First-principles data

DD-RSH-CAM gives an As interstitial defect (Asᵢ) in zirconia [Pca2₁] (remark: a lower state may be missing; the guest may have taken a host atom's site; this method missed its lab check) a (-3/+1) level relative to the valence band maximum of 4.34 eV and a (-3/+1) level's depth below the conduction band minimum of 2.13 eV.
PBE0-D3(BJ)//ωB97X-D3(BJ) predicts that gaseous MoI5⁻ (triplet, anion of: molybdenum pentaiodide) (remark: the singlet is spin-contaminated, so the true gap is probably about twice this) has an electronic energy of the singlet state with respect to the triplet state of 0.36 eV.